{"compound": "orthorhombic MnFe2Ni3(110) surface", "space_group": "Amm2", "system": "slab thickness = 7.4 Å", "method": "GGA-PBEsol", "net spin moment [μB per atom]": 1.69}
{"compound": "trigonal BaScIrO6(11-20) surface", "space_group": "P312", "system": "slab thickness = 8.0 Å", "method": "r²SCAN+rVV10", "net spin moment [μB per atom]": 0.07}
{"compound": "trigonal FeCo3Ni8", "space_group": "P-31m", "method": "HSE06", "net spin moment [μB per atom]": 1.25}
{"compound": "tetragonal Hf3FeRh2(101) surface", "space_group": "P4/mmm", "system": "slab thickness = 11.9 Å", "method": "GGA-PBEsol", "net spin moment [μB per atom]": 0.05}
{"compound": "orthorhombic FePt3Ni4(010) surface", "space_group": "Immm", "system": "slab thickness = 7.5 Å", "method": "r²SCAN", "net spin moment [μB per atom]": 0.98}
{"compound": "rhombohedral HfZrVS6", "space_group": "R3", "method": "rMS-RPBEl", "net spin moment [μB per atom]": 0.11}
{"compound": "rhombohedral CoNiCu2(11-20) surface", "space_group": "R-3m", "system": "slab thickness = 7.4 Å", "method": "optB88-vdW", "net spin moment [μB per atom]": 0.49}
{"compound": "monoclinic SbVO4(001) surface", "space_group": "P21/c", "system": "slab thickness = 7.7 Å", "method": "GGA-PBEsol", "remark": "not the ground state", "net spin moment [μB per atom]": 0.11}